Simulation summary

aqueous [Ti(C2H3O3)(OH)3(H2O)] complex, distorted octahedral, singlet, ligand bound by 1 alcohol OH and 1 carboxyl O, protonated at coordinated alcohol O; ligand, in any protonation state: glycolate; B3LYP-D4/C-PCM with no outer waters; O–H bond length for the most positively charged H 0.970 Å; E_ZPE 313.6 kJ/mol; CN_Ti 6
CH3OH on Al-terminated γ-TiAl(110); r2SCAN+rVV10//rev-vdW-DF2 (remark: the same calculation in rev-vdW-DF2 missed its lab check; the slab's lower magnetic state isn't used); energy of adsorption (negative = exothermic) -0.80 eV; reaction energy to form it from the gases CH4, H2O and H2 0.48 eV
NH2-terminated α-cristobalite SiO2(101) (4.9 NH2/nm²), band of the rock of CH3 bonded to C (mixed with the rock of CH3 bonded to N; rock of CH2 bonded to C and N; the highest in wavenumber of 4 such; one mode per cell) at the reacting site after the step N-H* + Hf(NEtMe)4 → N-Hf(NEtMe)3* + HNEtMe, A_cell = 1.6 nm²; r2SCAN+rVV10 (remark: not checked against measurements; one of several forms of this termination; the product may have lower forms); IR band intensity per simulation cell (electric field along the surface normal) 12 km/mol
the gas-phase reaction Al(CH3CH(CH2)CH3)2Br → AlBr + CH3CH(CH3)CH2CH2CH(CH3)CH3; optB88-vdW//PBE0-D3(BJ) (remark: not checked against measurements); reaction enthalpy ΔrH at T = 298 K 81.5 kJ/mol
hydroxyl-covered (0001) face of alpha-Al2O3 bearing 15.3 bridged OH groups per square nanometre, C atom (in CH3O3S, which has no bond to the surface; bonded to 3 H and S) of reacted MeSO3H (split into CH3O3S (with no bond to the surface) and H (on O)), θ = 0.73 nm⁻²; r2SCAN ΔSCF on r2SCAN+rVV10 geometries (remark: not checked against measurements; other products may be lower); C 1s BE shift relative to C coordinated to 3 H and one S in methanesulfonic acid (MSA) vapor -2.06 eV; initial-state part of the C 1s shift (relative to C bonded to 3 H and S in gaseous MeSO3H) -1.25 eV; final-state (screening) part of the C 1s shift (relative to C bonded to 3 H and S in gaseous MeSO3H) -0.81 eV
rhombohedral AlF3, C incorporated on the Al sublattice, best-case growth conditions for incorporation, μ_C = 0 eV and μ_Al = -7.98 eV with the elemental standard states as zero; r2SCAN with HSE06 band edges (remark: not checked against measurements); defect formation energy of the +1 charge state for EF at the valence band edge 0.57 eV; defect formation energy of the 0 charge state for EF at the valence band edge 6.32 eV; defect formation energy of the -1 charge state for EF at the valence band edge 12.58 eV; ΔHf (EF = E_VBM + Eg/2) 5.83 eV
amorphous SiOCN with 11% H (modelled as Si40O40N18C10H14), one NO molecule; transition-state theory on r2SCAN+rVV10 (remark: not checked against measurements; the glass is a bond-switching model; the search can miss sites where the gas takes an electron or reacts; may hold only below about 10^5 Pa; uncertain by an order of magnitude or more; a real film may be far more permeable; in some cells the top is approximate, as no saddle converged, or the gas only turns or shifts at the saddle); log₁₀[P/(mol m⁻¹ s⁻¹ Pa⁻¹)] for the dilute gas at 25 °C, 5-cell median -22.6
gas-phase reaction ZnH(NEt2) → ZnH + NEt2; a collision-limit estimate on ωB97M(2)//PBE0-D3(BJ) (remark: not checked against measurements); upper limit of log10 k∞ (k∞ in s⁻¹) at 200 °C -16.0; upper limit of log10 k∞ (k∞ in s⁻¹) at 300 °C -10.0; upper limit of log10 k∞ (k∞ in s⁻¹) at 400 °C -5.9
regular Si-Si bond with added 2 F near the interface of nitrided SiO2 on Si(001), z = 1.2 Å into Si, with z = 0 at interface 1; r2SCAN (remark: one site in one model; not checked against measurements); Eb relative to 2 free F atoms (positive if bound), at fixed charge q = 0 9.63 eV; binding energy (positive if bound) relative to 2 free F atoms (Fermi level at the VBM of Si) 9.63 eV; binding energy (positive if bound) relative to 2 free F atoms (Fermi level at mid-gap of Si) 9.63 eV; binding energy (positive if bound) relative to 2 free F atoms (Fermi level at the CBM of Si) 9.63 eV
gaseous SnMe3(OEt); PBE0-D3(BJ); R(Sn-C), central atom-ligand 2.142 Å; R(Sn-O), central atom-ligand 1.985 Å; IAO atomic charge at the Sn center 1.38 e; net Bader charge on the Sn center 1.81 e
a-InGaZnO4 obtained at a quenching rate of 3 K ps⁻¹, Ga atom (bonded to 4 O; 2.49 Å from the defect) at interstitial H (charge -1; as H on metal; nearest metals Ga at 1.7 Å, Zn at 1.8 Å, Ga at 2.5 Å, In at 2.9 Å and In at 3.2 Å); LAK on r2SCAN geometries (remark: such values missed their lab check; a learned potential made the glass; usually not the lowest form at this charge); NQCC C_Q for Ga-71 -19.5 MHz
a-HfO2 with an OH site density of 6.7 sites/nm², reaction [C4H9S]* + HfCp(NMe2)3 → NMe2* + [C4H9S]Hf(C5H5)(NMe2)2 (HfCp(NMe2)3 = (cyclopentadienyl)tris(dimethylamido)hafnium) at a full inhibitor layer of butanethiol (bound by BuSH + OH* → C4H9S* + H2O; 3.3 per nm²), less one molecule per cell,, in-plane cell area 1.19 nm², pressure of the gas 10 Pa; transition-state theory on optB88-vdW//r2SCAN+rVV10 (remark: not checked against measurements; from a constrained structure, not a true saddle; one patch of a glass that a learned potential made; the constraint may raise the top; the products lie above the transition state; with estimated vibrations); log10 of the rate constant from the adsorbed state in s⁻¹ at 250 °C -2.2
clean Cu(111) surface, full inhibitor layer of tris(dimethylamino)(methyl)silane (bound by SiMe(NMe2)3 → SiC7H20N3* + ½ H2), 1.48 nm² slab cell, inhibitor loading 2.0 molecules/nm²; optB88-vdW//r2SCAN+rVV10 (remark: r2SCAN+rVV10 missed its lab check on layers' densities and losses; the full layer is unfavourable at 200 °C and 100 Pa; this layer may not form); layer-averaged reaction energy per molecule -0.26 eV; reaction energy for returning the most weakly bound molecule to the layer -0.31 eV
antipolar orthorhombic (Pbca) HfO2 with In on 3.12% of the cation sites and Nb on 3.12% of the cation sites, stress-free, one quasi-random Hf30InNbO64 cell; r2SCAN+rVV10 (remark: not checked against measurements); smallest of the three pseudocubic lattice parameters 4.990 Å; second-longest pseudocubic lattice parameter 5.048 Å; longest pseudocubic lattice parameter 5.218 Å
gas-phase dissociative electron attachment e⁻ + AlMe2(OH) → AlMe(OH)⁻ + CH3; CCSD(T)//ωB97X-D3(BJ) (remark: not checked against measurements); thermochemical onset at 0 K 2.40 eV
one Zn interstitial in organosilicate glass (SiCOH) with one CH3 per Si, EF = (E_VBM + E_CBM)/2; PBEsol on r2SCAN geometries (remark: not checked against measurements; the glass is a bond-switching model; no lower charge was tried); minimum-energy charge state q 0.00 e
wurtzite Al0.75Sc0.25N with Ca on 2.08% of the cation sites and O on 2.08% of the anion sites, stress-free, one quasi-random Al35Sc12CaN47O cell, single domain; r2SCAN+rVV10 (remark: this method missed its lab check); d33 15.9 pm/V; d31 -5.9 pm/V; d15 -2.9 pm/V; effective piezoelectric coefficient d33,f of a clamped film along c 9.53 pm/V
sphalerite-structure AlN:(Zn,Hf) with 16.7 at.% Zn and 16.7 at.% Hf relative to all cations, relaxed lattice parameters and positions (zero stress), one Al32Zn8Hf8N48 SQS, no configurational averaging; LDA (remark: not checked against measurements); energy referenced to the wurtzite polymorph 28.9 meV per formula unit
lutetium nickel phosphide Lu2Ni12P7 in P-6, r2SCAN lattice parameters and atomic positions; r2SCAN; ρ₀λ product along a (constant mean free path approximation) 60.3 ×10⁻¹⁶ Ω m²; (ρ₀λ)_c, constant mean free path 13.7 ×10⁻¹⁶ Ω m²; product of bulk resistivity and electron mean free path ρ0λ (constant λ, conductivity averaged over directions) 28.3 ×10⁻¹⁶ Ω m²
a-InGaZnO (In:Ga:Zn = 2:1:2) with one O atom replaced by N, charge +1, as N bonded to an O, with O bonded to Zn at 1.93 Å, Ga at 2.04 Å, and N bonded to Ga at 1.89 Å, Zn at 1.92 Å, Zn at 1.94 Å; r2SCAN (remark: a learned potential made the glass); O–N bond distance 1.574 Å; largest harmonic vibrational wavenumber with only the defect atoms free to move 766 cm⁻¹; atoms-in-molecules (AIM) charge on that oxygen atom -0.91 e; atoms-in-molecules (AIM) charge on that nitrogen atom -0.96 e
oxygen vacancy near the Al2O3/GaN(0001) interface, Ga-face (0001) GaN/amorphous Al2O3 interface 1, 0.8 Å on the a-Al2O3 side, bonded to 2 Al + 1 Ga; r2SCAN (remark: one site in one model; a metastable level in HSE06; the same calculation in HSE06 missed its lab check); ε(+1/0) − E_VBM, GaN 1.30 eV
non-crystalline Si3N4 with 4.3 surface NH2 and 4.3 surface NH per square nanometer, reaction [C5HF6O2]* + HfCp(NMe2)3 → NMe2* + [C5HF6O2]Hf(C5H5)(NMe2)2 (HfCp(NMe2)3 = (cyclopentadienyl)tris(dimethylamido)hafnium) at a full inhibitor layer of hexafluoroacetylacetone (enol) (bound by Hhfac + NH2* → C5HO2F6* + NH3; 1.7 per nm²), less one molecule per cell,, in-plane cell area 1.16 nm², pressure of the gas 10 Pa; transition-state theory on r2SCAN+rVV10 (remark: not checked against measurements; a higher saddle may lie on the way; from a constrained structure, not a true saddle; its edge-sharing tetrahedra may be unusually reactive; one patch of a glass that a learned potential made; other bonds change too; the slab has a lower form; with estimated vibrations); common logarithm of the net per-site reaction rate in s⁻¹ at 150 °C, competition from other reactions ignored -17.9; common logarithm of the net per-site reaction rate in s⁻¹ at 250 °C, competition from other reactions ignored -15.3; common logarithm of the net per-site reaction rate in s⁻¹ at 350 °C, competition from other reactions ignored -13.5
vacancy on the W sublattice paired with a neighbouring H adatom in free-standing monolayer 2H-WS2; r2SCAN+rVV10 (remark: not checked against measurements); binding energy of the complex (neutral pair from neutral constituents, isolated defects minus complex) 2.35 eV
hydrogen–germanium neutral-atom pair in isolation, lowest-energy state found, zero impact parameter, as a function of c.m. collision energy; scalar-relativistic ωB97M-V (remark: not checked against measurements); distance of closest approach at 1 eV 1.085 Å; distance of closest approach at 3 eV 1.013 Å; distance of closest approach at 10 eV 0.864 Å; distance of closest approach at 30 eV 0.671 Å; distance of closest approach at 100 eV 0.4441 Å; distance of closest approach at 300 eV 0.2886 Å